Q: What does WC give for a (110)-oriented slab of HgCa (thickness: approx. 10 Å)?
A: The density of states within about 0.2 eV of the Fermi level is 0.752 states/eV per atom.

Q: What does DFT (PBEsol) give for HfZrCN [P3m1]?
A: The lowest optical phonon at the zone centre (negative if imaginary) is 102.0 cm⁻¹.